DFT results

TcFeRuSi (#216) by r2SCAN -> mass density 9.23 g/cm3, energy relative to the most stable decomposition products 8 meV per atom, cohesive energy 5.86 eV per atom, N(E_F) 0.47 per eV per atom